Calculated properties

HfO2(001) (monoclinic, hydroxylated, bridging OH at 7.6 nm⁻²), surface O atom (bonded to H, O and Hf; accepting an H bond from O; 0.8 Å above the adsorbate-free surface's top heavy atom) beside reacted XeF2 (split into Xe (with no bond to the surface) and 2 × F (on Hf)), at a coverage of 0.95/nm²
functional: r2SCAN on r2SCAN+rVV10 geometries
remark: other products may be lower; less sure, as electrons probably drifted into a level that the hole pulls down
QTAIM charge of O in the presence of the core hole, including the hole's charge: -0.48 e